First-principles data

Task: estimate the r2SCAN result for the (10-11) surface of rhombohedral Hf2VFe3 in R-3m (half a plane of Fe termination above Hf).
Answer: work function 3.19 eV

Q: What does r2SCAN give for the (100) surface of Heusler Ni2NbAl (2 Ni termination above NbAl)?
A: The work function is 4.74 eV.

Task: estimate the r2SCAN result for the (100) surface of Cr4As3 in Cm (ending in As over Cr and CrAs).
Answer: work function 4.76 eV

Task: estimate the r2SCAN result for the (011) surface of orthorhombic Ba8Pt5 in Amm2 (Ba termination above Ba and Pt).
Answer: work function 2.42 eV

Q: What does r2SCAN give for the (100) surface of half-Heusler MgPtSb in F-43m (ending in MgSb over Pt)?
A: The work function is 3.99 eV.

Task: estimate the r2SCAN result for the (100) surface of La2Fe2Si2C in C2/m (ending in La over C).
Answer: work function 2.44 eV

Q: What does r2SCAN+rVV10 give for the (11-20) surface of hexagonal Ba3Sr3As2P4 in P-62m (half a plane of Sr termination above 2 Ba)?
A: The work function is 2.40 eV.

Q: What does r2SCAN give for the (10-11) surface of rhombohedral Sr2LaMg9 in R-3m (Sr termination above Mg)?
A: The work function is 2.88 eV.

Q: What does r2SCAN give for the (10-11) surface of YNi3Al9 in R32 (ending in half a plane of Al over Al and Ni)?
A: The work function is 4.58 eV.

Q: What does r2SCAN give for the (112) surface of tetragonal La2Pd4InGa3 in P-4m2 (Ga termination above Pd)?
A: The work function is 3.75 eV.

Task: estimate the r2SCAN result for the (0001) surface of AlB2-type ErSi2 (Er termination above 2 Si).
Answer: work function 3.70 eV

Task: estimate the r2SCAN result for the (0001) surface of CrB2 in P63/mmc (ending in B over B).
Answer: work function 5.47 eV
Measurements on CrB2 (P6/mmm) find a work function of 3.36 eV (probably effective work function, thermionic emission).

Q: What does r2SCAN give for the (100) surface of cubic Zr6Co7Al16 in Fm-3m (4 Al termination above Zr4Co3)?
A: The work function is 4.13 eV.

Task: estimate the r2SCAN result for the (101) surface of orthorhombic Ba2Si in Pnma (Ba termination above Si).
Answer: work function 2.35 eV

Q: What does r2SCAN give for the (103) surface of tetragonal La3Ni2P2N3 in I4/mmm (La termination above Ni)?
A: The work function is 2.70 eV.

Task: estimate the r2SCAN result for the (100) surface of α-TiCr2 (half a plane of Cr termination above Ti).
Answer: work function 4.00 eV

Q: What does r2SCAN give for the (10-10) surface of hexagonal Sr2Mg17 in P63/mmc (4 Mg termination above SrMg6)?
A: The work function is 3.52 eV.

Task: estimate the r2SCAN result for the (10-11) surface of Co2Ta9S6 in P-62m (ending in Ta over S).
Answer: work function 3.85 eV

Task: estimate the r2SCAN result for the (001) surface of orthorhombic CaPd5P2 in Immm (half a plane of CaPd termination above 2 Pd).
Answer: work function 3.23 eV

Task: estimate the r2SCAN result for the (100) surface of cubic MgCu2 in Fd-3m (Mg termination above 2 Cu).
Answer: work function 3.65 eV

Task: estimate the r2SCAN result for the (0001) surface of trigonal Ti6Pb2O in P-3m1 (Pb termination above 3 Ti).
Answer: work function 4.10 eV

Task: estimate the r2SCAN result for the (111) surface of tetragonal HoNiB4 in I4/mmm (3 B termination above 4 B).
Answer: work function 4.28 eV

Task: estimate the r2SCAN result for the (010) surface of monoclinic NpAsS in P21/m (NpAsS termination above NpAsS).
Answer: work function 3.90 eV

Q: What does r2SCAN give for the (0001) surface of C14 TaMn2 (Ta termination above Mn)?
A: The work function is 4.43 eV.

Task: estimate the r2SCAN result for the (101) surface of tetragonal CaZn2Ge2 in I4/mmm (half a plane of Ca termination above Zn).
Answer: work function 2.97 eV

Task: estimate the r2SCAN result for the (110) surface of FeSi-type AuBe (AuBe termination above Au).
Answer: work function 4.79 eV

Task: estimate the r2SCAN result for the (001) surface of orthorhombic ZnMnCrS4 in Imma (2 S termination above 2 Mn).
Answer: work function 5.79 eV

Task: estimate the r2SCAN result for the (110) surface of orthorhombic V5Si in Cmmm (V termination above V and V).
Answer: work function 3.90 eV

Task: estimate the r2SCAN result for the (101) surface of tetragonal Y2Pd5Si2 in P4/mmm (YPd termination above Pd).
Answer: work function 3.40 eV

Task: estimate the r2SCAN result for the (10-11) surface of hexagonal LaCrGe3 in P63/mmc (2 Ge termination above Cr).
Answer: work function 4.84 eV

Task: estimate the r2SCAN result for the (100) surface of Nb3In in Pm-3n (ending in Nb2In over Nb).
Answer: work function 4.27 eV

Task: estimate the r2SCAN result for the (111) surface of Co21Ge2B6 in Fm-3m (ending in Co over Ge).
Answer: work function 4.75 eV